Relaxed structures from a DFT study of one Ne atom on free-standing monolayer h-BN with a triangular 16-atom hole (ten B and six N) whose 12 rim atoms are replaced by O; the relaxed defect's two sides differ

They can include metastable forms, forms that only their symmetry keeps from distorting, and reference structures, such as a clean host or a free molecule. Many lattices were held, and may come from another functional. Learned potentials proposed many of the starting structures, and made any amorphous part.

A sheet (54 B, 46 N, 1 Ne and 12 O atoms), relaxed in r2SCAN+rVV10:
113
Lattice="19.9864 0 0 -9.9932 17.3087 0 0 0 14" pbc="T T F"
O 5.02 1.322 6.149
O 3.656 3.687 6.148
O 16.32 3.687 6.146
N 9.988 5.766 6.145
B 11.242 6.491 6.15
N 9.988 10.193 6.149
O 8.623 12.29 6.15
O 11.353 12.29 6.146
O 14.955 1.323 6.151
N 7.471 1.425 6.19
N 9.988 1.439 6.205
N 12.504 1.425 6.191
B 6.181 2.091 6.162
B 13.795 2.091 6.162
B 8.726 2.153 6.184
B 11.25 2.153 6.184
N 6.154 3.553 6.153
N 8.717 3.596 6.158
N 11.258 3.596 6.157
N 13.821 3.553 6.151
O -1.229 3.686 6.154
O 1.218 3.686 6.154
B -2.455 4.347 6.174
B -0.005 4.345 6.185
B 2.444 4.347 6.178
B 4.902 4.307 6.162
B 7.438 4.294 6.155
B 9.988 4.317 6.153
B 12.537 4.294 6.153
B 15.074 4.307 6.158
N -2.485 5.787 6.227
N 2.474 5.787 6.233
N 4.97 5.757 6.189
N 7.473 5.751 6.157
N 12.502 5.751 6.154
N 15.005 5.757 6.183
B -3.741 6.494 6.225
B 3.731 6.494 6.232
B 6.227 6.48 6.183
B 8.733 6.491 6.152
B 13.748 6.48 6.177
N 6.24 7.93 6.203
N 13.735 7.93 6.196
N 8.743 7.952 6.155
N 11.232 7.952 6.153
B 7.489 8.666 6.182
B 9.988 8.71 6.151
B 12.486 8.666 6.176
B 14.985 8.652 6.242
N 7.487 10.116 6.189
N 12.489 10.116 6.183
B -6.24 10.822 6.224
B 6.229 10.822 6.233
B 8.708 10.901 6.16
B 11.267 10.901 6.157
N -6.224 12.264 6.226
N 6.213 12.264 6.234
B -7.456 13.009 6.174
B 7.446 13.009 6.18
O -7.417 14.401 6.155
O 7.406 14.401 6.159
B -6.234 15.132 6.186
B 6.223 15.132 6.19
O -6.192 16.521 6.155
O 6.182 16.522 6.159
N -3.745 16.557 6.233
N 3.734 16.557 6.237
B -5.007 17.252 6.178
B -2.504 17.292 6.233
B 2.493 17.292 6.235
B 4.996 17.252 6.181
N -0.005 5.787 6.25
B -1.247 6.511 6.268
B 1.236 6.511 6.271
N -3.751 7.934 6.264
N -1.252 7.945 6.317
N 1.241 7.945 6.32
N 3.74 7.934 6.271
B -2.503 8.657 6.31
B -0.006 8.664 6.341
B 2.492 8.657 6.316
B 4.99 8.652 6.251
N -4.998 10.094 6.263
N -2.501 10.095 6.34
N 2.49 10.095 6.346
N 4.987 10.094 6.273
B -3.748 10.812 6.309
B 3.737 10.812 6.318
N -3.739 12.252 6.315
N 3.727 12.252 6.323
B -4.978 12.973 6.266
B -2.493 12.972 6.34
B 2.482 12.972 6.345
B 4.968 12.974 6.274
N -4.985 14.411 6.25
N -2.492 14.411 6.32
N -0.006 14.418 6.347
N 2.481 14.411 6.324
N 4.974 14.411 6.256
B -3.737 15.124 6.271
B -1.25 15.138 6.317
B 1.239 15.139 6.319
B 3.726 15.124 6.275
N -1.253 16.58 6.274
N 1.242 16.58 6.275
B -0.005 17.304 6.253
N -0.006 10.099 6.372
B -1.253 10.816 6.367
B 1.242 10.816 6.37
N -1.25 12.254 6.373
N 1.239 12.254 6.375
B -0.005 12.977 6.37
Ne 2.392 1.377 7.855

A sheet (54 B, 46 N, 1 Ne and 12 O atoms), relaxed in r2SCAN+rVV10:
113
Lattice="19.9864 0 0 -9.9932 17.3087 0 0 0 14" pbc="T T F"
O 5.014 1.319 6.07
O 14.949 1.319 6.07
N 7.465 1.422 6.113
N 9.981 1.435 6.126
N 12.498 1.422 6.11
B 6.175 2.088 6.085
B 8.72 2.149 6.107
B 11.243 2.149 6.105
B 13.788 2.088 6.083
N 13.815 3.55 6.076
N 6.148 3.55 6.078
N 8.711 3.593 6.083
N 11.252 3.593 6.082
O -1.236 3.682 6.087
O 1.212 3.682 6.087
O 3.649 3.683 6.078
O 16.313 3.683 6.076
B -2.462 4.343 6.106
B -0.012 4.341 6.117
B 2.438 4.343 6.107
B 4.895 4.304 6.088
B 7.432 4.291 6.081
B 9.981 4.314 6.078
B 12.531 4.291 6.079
B 15.067 4.304 6.086
N 7.467 5.748 6.083
N 12.496 5.748 6.081
N 4.964 5.754 6.114
N 9.981 5.763 6.072
N 14.999 5.754 6.112
B 6.221 6.477 6.107
B 8.727 6.488 6.077
B 11.236 6.487 6.077
B 13.742 6.477 6.105
N 6.233 7.927 6.125
N 8.737 7.949 6.079
N 11.225 7.948 6.079
N 13.729 7.927 6.123
B 7.483 8.663 6.103
B 9.981 8.707 6.075
B 12.48 8.662 6.102
N 7.48 10.113 6.107
N 12.482 10.113 6.106
N 9.981 10.189 6.069
B -6.246 10.818 6.147
B 6.223 10.818 6.148
B 8.702 10.898 6.078
B 11.261 10.897 6.078
N -6.23 12.26 6.148
N 6.207 12.26 6.146
O 8.617 12.287 6.065
O 11.346 12.287 6.066
B -7.463 13.006 6.095
B 7.439 13.006 6.093
O -7.423 14.398 6.075
O 7.4 14.398 6.073
B -6.24 15.128 6.105
B 6.217 15.129 6.104
O -6.199 16.518 6.075
O 6.176 16.519 6.075
N 3.728 16.554 6.149
B -5.013 17.249 6.098
B 4.99 17.249 6.097
N -2.491 5.784 6.157
N -0.012 5.783 6.179
N 2.467 5.784 6.158
B -3.748 6.49 6.154
B -1.253 6.507 6.196
B 1.23 6.507 6.196
B 3.724 6.491 6.155
N -3.757 7.931 6.19
N -1.258 7.942 6.242
N 1.235 7.942 6.243
N 3.733 7.931 6.193
B 4.984 8.649 6.17
B 14.979 8.648 6.168
B -2.51 8.653 6.235
B 2.486 8.654 6.236
N -5.004 10.09 6.187
N 4.98 10.091 6.189
B -3.754 10.809 6.232
B 3.73 10.809 6.232
N -3.745 12.248 6.237
N 3.721 12.249 6.235
B -4.985 12.97 6.188
B 4.961 12.97 6.185
N -4.991 14.407 6.17
N -2.498 14.407 6.239
N 2.475 14.408 6.236
N 4.968 14.408 6.166
B -3.743 15.12 6.19
B -1.256 15.135 6.235
B 1.233 15.135 6.233
B 3.72 15.121 6.186
N -3.751 16.554 6.152
N -1.259 16.577 6.192
N 1.235 16.577 6.19
B -2.51 17.289 6.153
B -0.012 17.301 6.17
B 2.487 17.289 6.15
B -0.012 8.66 6.264
N -2.508 10.092 6.263
N -0.012 10.096 6.293
N 2.484 10.092 6.263
B -1.26 10.812 6.288
B 1.236 10.812 6.287
N -1.256 12.251 6.292
N 1.232 12.251 6.291
B -2.5 12.969 6.261
B -0.012 12.973 6.287
B 2.476 12.969 6.258
N -0.012 14.414 6.263
Ne 2.566 1.438 7.936
